S_N at a two-Si-backed N dangling-bond site near the interface of Si$_{3}$N$_{4}$ with the polar faces of GaN, interface 1 between GaN (Ga face, (0001)) and amorphous Si$_{3}$N$_{4}$, 2.7 Å into the Si$_{3}$N$_{4}$
functional: TASK
remark: one site in one model; one charge is only metastable; the glass itself may hold the carrier; the same calculation in HSE06 missed its lab check
+1/0 trap level above the GaN valence band edge: 0.18 eV

InN(000$\bar{1}$) with adsorbed H, reaction GaCl(g) + H* → GaHCl* (insertion in a surface bond) at a surface N atom, H on 3 of every 4 surface atoms, 1.30 nm² slab cell
functional: r2SCAN+rVV10
Ga-N bond length of the newly formed bond in the product: 2.04 Å
Ga-H bond length of the newly formed bond in the product: 1.56 Å